{"compound": "ZrTaB4", "space_group": "#191", "system": "2/2 superlattice", "method": "r²SCAN", "volume [Å^3/atom]": 9.7}
{"compound": "Cu2CoSiSe4", "space_group": "#42", "method": "r²SCAN", "maximum local spin moment [Bohr magnetons]": 2.249}
{"compound": "Sc3Co", "space_group": "#194", "system": "at the lattice parameters of Sc3Sn", "method": "PET-OMat-S (machine-learned potential)", "lowest Γ-point phonon frequency excluding acoustic modes (imaginary reported as negative) [1/cm]": -125.5}
{"compound": "ordered InAs0.6Sb0.4", "space_group": "#160", "method": "r²SCAN+D3(BJ)+SOC", "volume [Å^3/atom]": 30.7}
{"compound": "In2GaP3", "space_group": "#156", "system": "(0001) biaxial strain, ε = -0.75%", "method": "PBEsol+D3(BJ)", "volume [Å^3/atom]": 22.8}
{"compound": "Y2TaVO8", "space_group": "#119", "method": "r²SCAN", "E_form [eV per atom]": -3.39}
{"compound": "K3HCl2", "space_group": "#164", "system": "+1.5% strain applied along the [11-20] axis", "method": "HSE", "calculated band gap [eV]": 4.64}
{"compound": "ScGa2", "space_group": "#63", "method": "GGA-PBEsol", "lattice parameter along the a axis [Å]": 4.203, "lattice parameter b [Å]": 13.77, "c-axis lattice parameter [Å]": 3.700, "density [g cm⁻³]": 5.721, "nearest-neighbor distance averaged over all atoms [Å]": 2.764}
{"compound": "HfTaSe2Te2", "space_group": "P2/m", "method": "BEEF-vdW", "lowest Γ-point phonon frequency excluding acoustic modes (imaginary reported as negative) [1/cm]": 66.98}
{"compound": "Heusler MnFe2Ga", "method": "LDA", "remark": "not the ground state", "volume [Å^3/atom]": 10.7}
{"compound": "ordered Li3Sb0.5As0.5", "space_group": "#123", "system": "1/1 superlattice", "method": "r²SCAN", "E_form [eV per atom]": -0.77}
{"compound": "Y2PdSn", "space_group": "#38", "method": "LDA", "volume [Å^3/atom]": 23.6}
{"compound": "ordered Mg0.4Hg0.4Zn0.2S", "space_group": "#119", "method": "HSE", "calculated lowest direct band-gap energy E_dir [eV]": 2.107}
{"compound": "AlSiTe", "space_group": "R-3m", "method": "r²SCAN+rVV10", "lattice parameter along the a axis [Å]": 3.994, "density [g cm⁻³]": 3.723, "nearest-neighbor distance averaged over all atoms [Å]": 2.498, "smallest first-neighbour distance of tellurium [Å]": 2.645, "longest Te bond length in the first coordination shell [Å]": 2.645}
{"compound": "ordered Mg0.2Cd0.4Zn0.4Te", "space_group": "#44", "method": "r²SCAN", "remark": "without LO-TO splitting", "top zone-centre optical mode [1/cm]": 284}
{"compound": "Ge2BiNbO6", "space_group": "#146", "method": "r²SCAN+rVV10", "hole effective mass (harmonic mean over directions) [m_e]": 0.776}